DFT results

According to HSE06, Al substituting for Zr near the a-ZrO$_{2}$/a-Al$_{2}$O$_{3}$ interface (2.7 Å into the amorphous ZrO2 from interface 1, at a site bonded to 8 O) (remark: one site in one model; includes a wider rearrangement of the stack; involves a charge at which the stack's own anions bond to each other; not converged with the cell's size; this method missed its lab check) has a transition level above valence band of amorphous ZrO2 (+1/-1) of 1.56 eV, a transition level below conduction band of amorphous ZrO2 (+1/-1) of 3.50 eV, a transition level above valence band of amorphous Al2O3 (+1/-1) of 1.60 eV and a transition level below conduction band of amorphous Al2O3 (+1/-1) of 3.84 eV. According to HISS, an O vacancy with added H near the interface of amorphous ZrO2 on amorphous SiO2 (0.3 Å into the amorphous ZrO2 from interface 1) (remark: one site in one model; includes a wider rearrangement of the stack; its depth differs with its charge; the same calculation in HSE06 missed its lab check) has a transition level above valence band of amorphous ZrO2 (+1/-1) of 4.63 eV.